First-principles data

| formula | space group | system | method | result |
|---|---|---|---|---|
| Sb2Se2Te | R3m | Re replacing Sb (next to 6 Se), with 12.5% rhenium | rVV10 | total spin magnetic moment of the cell 2 Bohr magnetons; maximum site-projected spin moment 1.134 Bohr magnetons |
| CsHg2GaSe4 | - | (001) film, about 9 Å thick (on the ordered crystal's own axes), with Cd for the outermost Hg | DFT (PBEsol) | IP 5.5 eV |
| Ti4W | P2_1/m | - | SevenNet-0 (machine-learned potential) | average volume per atom 17 Å³ per atom |
| (010) AuAlS2 surface | P2/c | film thickness 10.6 Å | HSE03 | IP 5.8 eV |
| Ti2Rh | I4/mmm | - | DFT (PBEsol) | average DOS within approximately ±0.4 eV of the Fermi level 0.632 states/eV per atom |
| ordered Zn0.375Cd0.625Se0.125Te0.875 | Pmm2 | - | mBJ | strong optical absorption onset E_onset at 10 μm⁻¹ 2.999 eV; R at 589 nm 23.87 %; refractive index at 589 nm 2.908 |
| SrNiGe2 | Cmcm | - | N12 | average DOS within approximately ±0.2 eV of the Fermi level 0.519 states/eV per atom |
| (010) Ca2Rh2Sb surface | C2/c | film thickness 11.3 Å | DFT (PBEsol) | average DOS within approximately ±0.2 eV of the Fermi level 0.427 states/eV per atom |
| (110) ordered IrIn0.2Ga0.8 surface | P4/mmm | film thickness 6.3 Å | hybrid DFT (HSE06) | calculated bandgap 0.0 eV |
| Hf2Ti2N3 | C2/m | - | r2SCAN+rVV10+SOC | E_form -1.8 eV per atom |
| YPdAuIn | F-43m | neutral missing Pd atom, 32 atoms per supercell | DFT (r2SCAN) | mean radial shift ⟨Δr⟩ of the defect's first neighbours (negative if inward) 0.002 Å; largest displacement of a host atom 0.057 Å |
| ordered Sn0.75Ge0.25SSe | Pm | sheet, number of layers: 1 | HSE06+D3 | mean distance to the closest neighbouring atom 2.541 Å; thickness d from the bottommost to the topmost atom 3.314 Å; a 3.673 Å; b 12.69 Å |
| MgNi2In | P63/mmc | (10-10) surface, 3.7 Å film | DFT-LDA | electron work function 4.5 eV |
| Hf3NbTi2C6 | C2/m | neutral Hf-on-Ti antisite, 24-atom cell | DFT (PBEsol) | average DOS within approximately ±0.4 eV of the Fermi level 0.203 states/eV per atom |
| ordered Sr3As0.5P0.5Sb | Pmm2 | - | DFT (PBEsol) | direction-averaged hole mass mh (harmonic mean) 0.743 m_e; Γ-point frequency of the computational cell's topmost phonon branch 218.3 cm^-1; Sr3AsSb–Sr3PSb mixing energy (Pmmn endmembers as reference) 0.968 meV per atom |
| ZrAu | P4/mmm | - | LDA+SOC | average DOS within approximately ±0.2 eV of the Fermi level 1.113 states/eV per atom; avg. Fermi velocity vF 4.971 10⁵ m/s |